{"compound": "indium gold aluminum phosphide InAuAl2P4", "space_group": "Pmm2", "system": "uniaxial [010] strain of -1.6%", "method": "PBEsol", "longest distance from P to its first shell of neighbours [Å]": 2.555, "mean transverse strain [%]": 0.548}
{"compound": "B6N5P", "space_group": "Cm", "system": "+2% biaxial strain in the (010) plane", "method": "r2SCAN", "longest distance from P to its first shell of neighbours [Å]": 1.878, "strain normal to the (010) plane [%]": -0.455}
{"compound": "LiFePO4", "space_group": "Pnma", "system": "uniaxial [100] strain of +1%", "method": "PBEsol", "remark": "not the ground state", "longest distance from P to its first shell of neighbours [Å]": 1.569, "mean transverse strain [%]": -0.255}
{"compound": "Al12As9SbP2", "space_group": "Pm", "system": "biaxially strained by +1.2% in the (010) plane", "method": "PBE", "longest distance from P to its first shell of neighbours [Å]": 2.431, "strain normal to the (010) plane [%]": -0.662}